With hybrid DFT (HSE06), we obtain for a regular Si atom (as a self-trapping site) near the interface of SiO2 on Si(001) (2.3 Å into the amorphous SiO2 from interface 2, at a site bonded to 4 O, Fermi level at the VBM of Si) (remark: one site in one model; not checked against measurements) a formation energy referenced to the neutral as-built site, charge state 0 of 0.00 eV.